transition-state theory on rev-vdW-DF2//r2SCAN+rVV10 (no better than guessing on published processes) gives the initial uptake of MoO2Cl2 with no inhibitor on TiN(111), with a full layer of NH in the places of the next N versus amorphous HfO2 with 6.7 OH per nm² (precursor at 10 Pa) (remark: this method missed its lab check on sticking probabilities; first steps on ideal surfaces, not a film's selectivity; one patch of a glass that a learned potential made; the limits are for a further step that takes 1 s or no time; this approach missed its lab check on selectivity) a lower limit of log10 of the uptake rate on NH-covered TiN over that on HfO2 (250 °C) of -7.1, a lower limit of log10 of the uptake rate on NH-covered TiN over that on HfO2 (400 °C) of -6.4, a lower limit of log10 of the uptake rate on NH-covered TiN over that on HfO2 (550 °C) of -5.7, a upper limit of log10 of the uptake rate on NH-covered TiN over that on HfO2 (250 °C) of -4.0, a upper limit of log10 of the uptake rate on NH-covered TiN over that on HfO2 (400 °C) of -3.9 and a upper limit of log10 of the uptake rate on NH-covered TiN over that on HfO2 (550 °C) of -3.5.